First-principles data

Task: estimate the PBE result for the (100) SiGe surface in C2/m (slab thickness 11.9 Å, H-passivated).
Answer: centre-to-centre vertical distance between the film's highest and lowest atoms other than hydrogen 9.951 Å and minimum pair distance r_min (H atoms omitted) 2.368 Å